First-principles data

crystal, system, method, remark, ⁹³Nb Fermi contact hyperfine coupling a_iso [MHz]
monoclinic zirconium dioxide, "hafnium–niobium defect pair (Hf_Zr–Nb_Zr), charge -1, spin 1, about C1 symmetry, nucleus: Nb with 7 O at 2.11 to 2.28 Å, part of the defect and with the most spin", PBEsol on HSE06 geometries, "transition-metal guests' couplings missed their lab check; much of the isotropic part may be the PAW potential's error; the PAW potential put a test molecule's isotropic part far off; the orbital term is left out, and may be large", -127